Calculations on a neutral Mg vacancy (VMg) in orthorhombic MgHgSeTe (space group Pmm2) (32-atom cell, μ$_{i}$ = μ$_{i}$(pure element)) with r2SCAN (remark: doubtful) yield a formation energy of 4.08 eV.